Zn$_{4}$Mg$_{6}$Sr in P-6m2, no. 187, neutral zinc vacancy (8-fold site), supercell of 33 atoms by HSE06 -> density of states within about 0.4 eV of the Fermi level 0.346 states/eV per atom
AuScY$_{2}$ in Imm2, no. 44 by HSE06 -> calculated band gap 0.0 eV
InGaAl2N4 in Pm, neutral N vacancy (site 3 of 8), 32-atom cell by r2SCAN -> mean outward shift of the defect site's first shell of neighbours -0.014 Å, largest shift of a host atom 0.165 Å
pentavanadium octasulfide in C2/m, no. 12 by PBEsol+DMFT -> largest lasting moment of a d shell in the paramagnet 1.883 μB, largest instantaneous moment of a d shell 2.357 μB
calcium metavanadate in C2/m, no. 12 by LDA (remark: doubtful: it includes the strain energy of another functional's geometry) -> energy of formation -2.9 eV/atom; vs measured: formation enthalpy -2330 kJ/mol (298 K)
Sn$_{3}$PtIr$_{2}$La$_{3}$ in P31m, no. 157, indium at the tin position, 1/9 substitution by r2SCAN+SOC -> density of states within about 0.4 eV of the Fermi level 0.491 states/eV per atom
PdV (001) surface in P4/nmm, no. 129, 5.9 Å slab by BEEF-vdW -> work function 5.0 eV
In$_{4}$Cu$_{2}$Au in C2/m, no. 12 by PBEsol -> volume 20 Å³/atom